Calculated properties

formula & space group & system & method & remark & result \\
\hline
InSi2TaO8 & I-4m2 & Cd_In center, 1 in 4 & DFT (PBE) & doubtful: the moment doesn't fit the electron count, so bands are partly filled on this k-mesh & total magnetization of the cell 0.504 μB; maximum site-projected spin moment 0.036 μB \\
TaScS6 & Pm & neutral V_Sc center, 32-atom cell & r2SCAN+D3(BJ) & - & total magnetization of the cell 1.002 μB; maximum site-projected spin moment 0.100 μB \\
K2O6BrCl & R3m & neutral V_Cl center, 70-atom cell & DFT-LDA & - & total magnetization of the cell 1 μB; maximum site-projected spin moment 0.376 μB \\
In4ZnCdO8 & F-43m & N_O center (next to 1 Cd and 3 In), 12.5% N & DFT-LDA & - & total magnetization of the cell 1 μB; maximum site-projected spin moment 0.515 μB \\
TlInP2S7 & C2 & Ge substituting for P, 16.7% Ge & DFT (PBEsol) & doubtful & total magnetization of the cell 0.000 μB; maximum site-projected spin moment 0.000 μB \\
VSSe & P63mc & Cl_S center, 1 in 8 & PBE+D3(BJ) & doubtful & total magnetization of the cell 2.473 μB \\
fluorite-type BaCl2 & - & neutral Cl_i center, 24-atom cell & PBE+D3(BJ) & - & total magnetization of the cell 1 μB; maximum site-projected spin moment 0.489 μB \\
LiCl & R-3m & neutral V_Cl center, under +1% of biaxial strain in the (111) plane, 32-atom cell & RPBE & - & total magnetization of the cell 1 μB; maximum site-projected spin moment 0.013 μB \\
Cs2S3 & Cmc21 & As_S center (7-fold site), 5.56% As & DFT (PBEsol) & - & total magnetization of the cell 1 μB; maximum site-projected spin moment 0.210 μB \\
Al4As3Sb & Cm & neutral Al vacancy (site 2 of 4), under +1.2% of biaxial strain in the (10-10) plane (on the ordered crystal's own axes), 32-atom cell & DFT (PBEsol) & doubtful: the moment doesn't fit the electron count, so bands are partly filled on this k-mesh & total magnetization of the cell 0.801 μB; maximum site-projected spin moment 0.152 μB \\
Ca2SrF6 & I4/mmm & In_Ca center, 25% In & r2SCAN meta-GGA & - & total magnetization of the cell 0.965 μB \\
CrMnO4 & P21/m & N substituting for O (next to 2 Cr and 1 Mn), 6.25% N & DFT-LDA & - & total magnetization of the cell 19 μB; maximum site-projected spin moment 2.704 μB \\
Sr2CsAsCl2 & P-6m2 & neutral V_As center, 24-atom cell & HSE06 hybrid DFT & doubtful: the k-mesh, or the interpolation on it, may be too coarse & total magnetization of the cell 0.500 μB; maximum site-projected spin moment 0.017 μB \\
spinel Ga2CdO4 & Fd-3m & neutral V_Ga center, 28-atom cell & DFT (PBEsol) & - & total magnetization of the cell 2.999 μB; maximum site-projected spin moment 0.358 μB \\
AlInMgO4 & R3m & Pb_Al center, 1 in 4 & rSCAN & doubtful & total magnetization of the cell 0.121 μB; maximum site-projected spin moment 0.025 μB \\
CoBa2O4 & Pnma & neutral V_O center (5-fold site), 28-atom cell & PBE+U & not the ground state & total magnetization of the cell 18 μB; maximum site-projected spin moment 3.126 μB \\